DFT results

Compound  Space group  Case  Method  Remark  Result  lab value
ordered Si₀.₅Sn₀.₅ (0001) surface  P6₃/mmc  20.7 Å film, hydrogen-capped  PBE+D3  -  electron affinity 4.1 eV  -
Na₂AlInSi₄O₁₂  C2  -  PBE+D3  doubtful: it includes the strain energy of another functional's geometry  ΔH_mix relative to NaInSi₂O₆ (C2/c) and NaAlSi₂O₆ (C2/c) 4.919 meV atom⁻¹  -
perovskite KNiF3  Pm-3m  -  PBEsol+U  -  largest single-site spin moment (m_max) 1.744 μ_B  ordered moment = 2.2 μB (perovskite, for Ni)
Hf₂ZrSnO₈  P1  -  DFT-PBE  doubtful  directionally averaged hole effective mass (harmonic mean) 2.690 m_0  -